Calculated properties

* CoAl (Pm-3m), equitriaxial tensile stress state: PBEsol (remark: not checked against measurements) theoretical strength in hydrostatic tension at the first true-stress peak 32.5 GPa, average engineering linear strain at the stress maximum 16 %